4H(a)-tantalum(IV) selenide, Pd dopant on a Ta site (PdTa) (site 1 of 3), substituted fraction x = 1/16 / rVV10 (remark: doubtful: the cells may differ in a second way, such as a distortion that only some of them made, so their differences needn't come from the stated change) / DOS within ~0.4 eV of EF 0.606 states/eV per atom
HfMoSb [I4/mmm], Re dopant on a Mo site (ReMo), with 10% rhenium / r2SCAN / DOS within ~0.4 eV of EF 0.358 states/eV per atom
Mo₃B₂ [P4/mbm], Y dopant on a Mo site (YMo) (12-fold site), with 16.7% yttrium / r2SCAN / DOS within ~0.4 eV of EF 0.473 states/eV per atom
Y₉In₃O₂ [P-3m1] / HISS / DOS within ~0.4 eV of EF 0.711 states/eV per atom
2H-metallic silver, substitutional Zr (ZrAg), substituted fraction x = 1/36 / r2SCAN / DOS within ~0.4 eV of EF 0.328 states/eV per atom
PtAl₄Si [P4/mmm] / HSE12s / DOS within ~0.4 eV of EF 0.245 states/eV per atom
Ta₁₅Ru [Pm-3m], neutral O at an interstitial site (Oᵢ), periodic cell with 32 atoms / r2SCAN / DOS within ~0.4 eV of EF 0.970 states/eV per atom
Sc₃ZnO [Pm-3m] / PBEsol / DOS within ~0.4 eV of EF 0.484 states/eV per atom
La2HfZrPt2 [C2/c], neutral Pt-on-Hf antisite, 24-atom cell / PBEsol / DOS within ~0.4 eV of EF 0.958 states/eV per atom
titanium trialuminide [I4/mmm], Hg dopant on an Al site (HgAl) (site 1 of 5), with 8.33% mercury / OFR2 / DOS within ~0.4 eV of EF 0.434 states/eV per atom
Zr5Sb3 [P63/mcm] / SCAN+rVV10 / DOS within ~0.4 eV of EF 0.810 states/eV per atom
Ge₆C [C2/m], P dopant on a Ge site (PGe) (site 5 of 6), substituted fraction x = 1/24 / optB88-vdW / DOS within ~0.4 eV of EF 0.109 states/eV per atom
CaZn₁₁ [I4₁/amd], Ga dopant on a Zn site (GaZn) (site 3 of 3), substituted fraction x = 1/22 / HSE06 / DOS within ~0.4 eV of EF 0.185 states/eV per atom
NbW₂ [Fd-3m], Y dopant on a Nb site (YNb), substituted fraction x = 1/8 / PBEsol / DOS within ~0.4 eV of EF 0.843 states/eV per atom
Pd₃Bi₂MnO₈ [P-1], Cd dopant on a Bi site (CdBi), substituted fraction x = 1/4 / r2SCAN / DOS within ~0.4 eV of EF 0.081 states/eV per atom / spin polarization near the Fermi level 1.26 % / net spin magnetization integrated over the cell 5.862 μB / maximum local spin moment 2.663 μB
TiRhPdCu [Pmmm], Ta dopant on a Ti site (TaTi), substituted fraction x = 1/8 / r2SCAN+SOC / DOS within ~0.4 eV of EF 0.503 states/eV per atom